We ran r²SCAN on cesium dithionate (No. 186) and found that its static permittivity that screens a point charge is 5.5.